According to r2SCAN meta-GGA, Cs$_5$H$_4$Br(010) surface in No. 12 (9.1 Å slab) has a surface energy of 0.20 J/m2.
At the DFT (PBEsol) level, Hf2Nb2CN2 in C2 (remark: doubtful: it relaxed to a cell whose proportions differ from the given one's by over 8%) shows a density of states within about 0.4 eV of the Fermi level of 0.422 states/eV per atom.
According to HSEsol, a neutral Mo-on-S antisite (next to 1 Re and 2 Ta) in a sheet of TaMoReS$_6$ (calculated in a cell of 27 atoms) (remark: doubtful) has an ionization energy of 5.88 eV.
According to SCAN, Mg14CuBi in P-6m2 has a density of states within about 0.4 eV of the Fermi level of 0.400 states/eV per atom.
According to HSE06 hybrid DFT, K$_2$PdS$_2$(010) surface in No. 36 (11.5 Å slab) has a computed smallest direct gap of 1.799 eV.
According to PET-OMAD-S (machine-learned potential), TiCu$_2$Al(10-10) surface in No. 194 (3.5 Å slab) has a surface energy of 2.34 J/m2.
At the r2SCAN+rVV10 level, Zr$_2$TiSnO$_8$ in No. 51 (remark: doubtful: it includes the strain energy of another functional's geometry) shows an energy of formation of -3.16 eV/atom.
At the r2SCAN meta-GGA level, a neutral N interstitial in HfTi$_7$N$_8$ in No. 65 (calculated in a cell of 32 atoms) shows a largest shift of a host atom of 0.655 Å.
At the DFT (PBEsol) level, Nb$_5$Mo in No. 65 shows a density of states within about 0.4 eV of the Fermi level of 1.170 states/eV per atom.
At the DFT (PBEsol) level, HfRhP in No. 157 shows a density of states within about 0.4 eV of the Fermi level of 0.457 states/eV per atom.
At the r2SCAN meta-GGA level, BaRuTeO$_6$ in No. 149 shows a volume of 15.4 Å³/atom.
At the optB88-vdW level, a neutral In-on-Ir antisite in Ti$_2$Ir$_2$In in No. 127 (calculated in a cell of 40 atoms) shows a density of states within about 0.4 eV of the Fermi level of 0.590 states/eV per atom.
At the r2SCAN meta-GGA level, the (100) surface of Nb2RuSi2 in P4/mbm (9.1 Å film) shows a work function of 4.34 eV.
According to HSE06 hybrid DFT, neutral N in an interstitial position in BaRh$_6$Ge$_4$ in No. 187 (calculated in a cell of 33 atoms) has a density of states within about 0.4 eV of the Fermi level of 0.279 states/eV per atom.
According to sX-LDA, GaAlNP in No. 31 has a computed gap between filled and empty levels of 0.000 eV.
According to DFT-LDA, a neutral Pd vacancy (11-fold site) in TiPd$_5$Si in No. 123 (28-atom cell, chemical potentials of the pure elements) (remark: doubtful: it includes the strain energy of another functional's geometry) has a defect formation energy of 2.52 eV.
According to HSE06 hybrid DFT, ZnHgV$_2$O$_7$ in No. 5 has a computed band gap of 3.44 eV.
According to DFT (PBEsol), a neutral N vacancy (site 3 of 8) in Sc$_4$InGa$_3$N$_8$ in No. 156 (48-atom cell, chemical potentials of the pure elements) has a defect formation energy of 4.44 eV.
At the HSE06 hybrid DFT level, Sc$_3$GaAl$_2$P$_6$ in No. 21 shows a mean electron mass of 0.58 m_e.
At the DFT-LDA level, a neutral Al vacancy in MnIrCoAl in No. 216 (calculated in a cell of 32 atoms) shows a density of states within about 0.4 eV of the Fermi level of 0.811 states/eV per atom, a spin polarisation near the Fermi level of 66.67 %, a net spin moment of the cell of 29.44 μB and a largest spin moment on one atom of 2.824 μB.
At the BEEF-vdW level, Sr2Cu2Zn in C2/m shows a density of states within about 0.4 eV of the Fermi level of 0.535 states/eV per atom.
According to PET-OMat-S (machine-learned potential), a neutral Ni-on-Pt antisite (next to 7 Ni and 5 Pt) in Pt$_7$Ni$_5$ in No. 10 (supercell of 24 atoms, under platinum-rich conditions) has a defect formation energy of 0.32 eV.
At the r2SCAN meta-GGA level, hexagonal Laves phase NbCr$_2$(10-10) surface (4.2 Å slab) shows a work function of 4.23 eV.
According to rev-vdW-DF2, TaW$_3$S$_8$ in No. 44 has a density of states within about 0.4 eV of the Fermi level of 0.237 states/eV per atom.